We ran HSE06 on r2SCAN+rVV10 geometries on perovskite SrHfO3 with 2 Sr replaced by Ca in a supercell of 8 formula units (one quasi-random cell, stress-free) (remark: not checked against measurements) and found that its total energy minus the combined energy of 0.75 SrHfO3 and 0.25 CaHfO3, each in the perovskite structure is 37.8 meV per formula unit.